## zirconium-doped tetragonal HfO2 (P42/nmc) at 75% cation substitution, dopants stacked in consecutive adjacent cation planes normal to the polar structure's b axis, σ = 0, Zr24Hf8O64 supercell
r2SCAN results
smallest pseudocubic lattice constant: 5.084 Å
intermediate pseudo-cubic cell parameter: 5.084 Å
maximum pseudocubic lattice parameter: 5.220 Å